First-principles data

formula; space group; system; functional; remark; result
MgSiF6; Fm-3m; -; r2SCAN meta-GGA; -; net spin moment 0.00 μB/atom
Na₃LuF₆; P2₁/m; -; r2SCAN meta-GGA; -; static dielectric constant ε0 10.1
Nd₃TaO₇; Cmcm; -; r2SCAN meta-GGA; 4f moments left out; net spin moment 0.00 μB/atom
full-Heusler Ru₂TiSn; -; -; HSE06 hybrid DFT; -; theoretical energy gap 0.67 eV
Na₂NiO₂; Immm; -; r²SCAN+rVV10; -; E_f -1.40 eV/atom
AcSbSe; P4/nmm; -; r2SCAN meta-GGA; -; net spin moment 0.00 μB/atom
Na₂LuScO₄; P2/m; -; HSE06 hybrid DFT; -; theoretical energy gap 5.81 eV
PtCu; P63/mmc; -; r2SCAN meta-GGA; -; mean atomic volume 13.6 Å^3/atom
Li2MgSiS4; Pmn21; -; DFT-LDA; -; "R(58.4 nm) from TDDFT 5.3 %; R(30.4 nm) from TDDFT 0.13 %; TDDFT absorption depth at 58.4 nm 25.4 nm; TDDFT absorption depth at 30.4 nm 432.2 nm"
barium perrhenate; I4̄m2; -; r2SCAN meta-GGA; without LO-TO splitting; highest optical phonon frequency at Γ 1026 1/cm
MnRu; Pm3̄m; -; r2SCAN meta-GGA; -; net spin moment 1.57 μB/atom
LaOS; C2/m; -; r2SCAN meta-GGA; -; "density 5.29 g/cm3; E_hull (compound itself excluded from the hull) 36 meV atom⁻¹"
Cd₃Se; P4/mmm; wavelength: 633, thickness: 10; r2SCAN meta-GGA; -; "minimum ħω_p over polarizations 1.91 eV; R(633 nm) 64 %; quasi-static Q_LSPR (−ε1/ε2) at 633 nm 0.48; lightness L* 79; a* (CIE 1976 L*a*b*) 5; CIE 1976 colour parameter b* 12"
GeOF2; C2/c; -; rev-vdW-DF2; -; E_f -2.07 eV/atom
Sm₄Mn₂Sb₃O₄; I4/mmm; -; r2SCAN meta-GGA; -; mean atomic volume 20.6 Å^3/atom
CsLi4Cl5; Pmc21; -; r²SCAN, for one domain at 0 K; -; absolute c-axis piezoelectric strain coefficient d33 31.1 pC/N
WC-type ZrSe; -; -; r2SCAN meta-GGA; -; net spin moment 0.00 μB/atom
CaPtCd; P-62m; -; r2SCAN meta-GGA; -; r2SCAN square-wire resistivity ρ (w = 8 nm, T = 300 K) 24.0 μΩ·cm
TlNbOF₄; Ama2; -; r²SCAN+rVV10; -; "density 5.90 g/cm3; E_hull (compound itself excluded from the hull) -8 meV atom⁻¹; cohesive energy 5.19 eV/atom"
triclinic CaGe₂O₅; -; -; r2SCAN meta-GGA; -; "effective hole mass mh* along the direction of largest mass 7.60 mₑ; VB1–VB2 splitting at the VBM 0.36 eV; minimum CB to CB+1 separation ΔE_min around the CBM 2.43 eV; minimum splitting between the top two valence bands near the VBM 0.17 eV"
AgSbP2Se6; P21; -; G0W0 from r²SCAN (with r²SCAN's spin-orbit coupling added); -; "theoretical minimum direct band gap (G0W0+SOC) 1.82 eV; theoretical G0W0+SOC direct–fundamental gap difference 0.02 eV"
Sr₂OsH₆; Fm3̄m; -; HSE06 hybrid DFT; -; theoretical Eg^dir 3.75 eV
AgAlS2; P-4m2; -; r²SCAN+rVV10, averaged at 300 K; -; direction-averaged hole mass 1.58 mₑ
potassium tritelluride; Pnma; -; r²SCAN, of the electrons alone, at long wavelengths; -; "RI 2.818; birefringence δ 1.583"